DFT results

r²SCAN run on Ba3NiRuSbO9 [P-3m1], 121Sb Mössbauer spectrum finished: Sb Mössbauer isomer shift with respect to InSb = 7.60 mm/s, eQV_zz(Sb) = -0.41 mm/s, Sb-site V_zz = 0.94 ×10²¹ V/m², η_Q(Sb) = 0.73
r²SCAN run on tantalum antimonide Ta4Sb [I4/m], 121Sb Mössbauer spectrum finished: Sb Mössbauer isomer shift with respect to InSb = 2.72 mm/s, eQV_zz(Sb) = 2.30 mm/s, Sb-site V_zz = -5.25 ×10²¹ V/m², η_Q(Sb) = 0.00
r²SCAN run on Ba3CoSb2O9 [P63/mmc], 121Sb Mössbauer spectrum finished: Sb Mössbauer isomer shift with respect to InSb = 7.56 mm/s, eQV_zz(Sb) = -0.69 mm/s, Sb-site V_zz = 1.57 ×10²¹ V/m², η_Q(Sb) = 0.12